Computed values

When the reaction ZrCp2Cl* + AlH3Cl* → ZrHCp2Cl* + AlH2Cl* on Al-terminated D023-ZrAl3(110) is calculated with r2SCAN+rVV10//rev-vdW-DF2 (remark: this method puts whole depositions too far uphill), the reaction energy at infinite separation of the adsorbed species is -0.58 eV.
When the elementary step H2* → 2H* on Mo(321) with an O precoverage of 10.8 × 10¹⁴ atoms/cm² (surface cell area 1.11 nm²) is calculated with rev-vdW-DF2 (remark: not checked against measurements), the reaction energy at infinite separation of the adsorbed species is -1.04 eV.